Simulation summary

We ran RPBE//r²SCAN+rVV10 on the reaction Ta-O-H* + LaCp3 → Ta-O-La(C5H5)2* + CpH (next cycle's ligand exchange; following O-H* + TaCl5 → O-TaCl4* + HCl and then O-TaCl4* + H2O → O-TaCl3(OH)* + HCl and then O-TaCl3(OH)* + H2O → O-TaCl2(OH)2* + HCl and then O-TaCl2(OH)2* + H2O → O-TaCl(OH)3* + HCl and then O-TaCl(OH)3* + H2O → O-Ta(OH)4* + HCl; the grafted Ta is bonded to one O and one OH of the surface) on low-cristobalite SiO₂(101) carrying 4.9 single (Q³) SiOH groups per 100 Å² (in-plane supercell area of 1.63 nm²) (remark: not checked against measurements) and found that its reactant E_ad (negative for exothermic adsorption) is 0.06 eV, its reaction energy from separated reactants to separated products is -0.26 eV, its ΔE_rxn (separated reactants → separated products, best site found) is -0.34 eV, its reaction energy from isolated reactants to adsorbed products (before desorption) is -0.03 eV and its desorption energy of the gas-phase product is -0.23 eV.